Simulation summary

Hf2Fe2Ir2AlGa in P-4m2, 2 + 2 superlattice
functional: HSE06
calculated band gap: 1.30 eV

InBiSe2 in R-3m
functional: BLYP
C44: 18.53 GPa
Poisson's ratio (Hill): 0.257
aggregate compressional wave velocity VP: 2.936 km/s
transverse elastic wave velocity in the polycrystal: 1.678 km/s
Debye temperature derived from elastic moduli: 173.2 K